Simulation summary

crystal, space group, case, method, shear modulus (Hill average) [GPa], Young's modulus (Hill average) [GPa], highest zone-centre vibration of the computed cell [cm⁻¹], Poisson's ratio (Hill average), longitudinal speed of sound in a polycrystal [km/s], transverse speed of sound in a polycrystal [km/s]
trigonal AlScZr, #156, 2 + 2 superlattice, MACE-MPA-0 (machine-learned potential), 51.98, 128.5, 293.3, 0.236, 5.874, 3.453